{"compound": "amorphous InGaZnO4", "system": "O atom (neighbours Zn at 1.97 Å (which has 4 O), Zn at 2.04 Å (3 O), Zn at 2.07 Å (4 O), In at 2.13 Å (5 O); 2.78 Å from the defect) at an O vacancy (charge 0; the missing O was bonded to 1 Ga and 2 Zn; nearest metals Zn at 1.6 Å, Ga at 1.7 Å, Zn at 1.8 Å, Zn at 2.7 Å and Zn at 3.3 Å), spectrum broadened by 1 eV, photon energies calibrated using the experimental ZnO peak", "method": "r²SCAN with a full core hole", "remark": "not checked against measurements; a learned potential made the glass", "maximum cross-section σ_max of the 1st of 5 O K-edge absorption peaks [Mb]": 1.05, "σ_abs at O K-edge peak 2 of 5 [Mb]": 1.05, "O K-edge XAS peak height (absolute cross section, 3rd of 5 peaks) [Mb]": 0.86, "maximum cross-section of the 4th of 5 peaks in the O K-edge absorption spectrum [Mb]": 0.44, "maximum cross-section of the 5th of 5 peaks in the O K-edge absorption spectrum [Mb]": 0.43}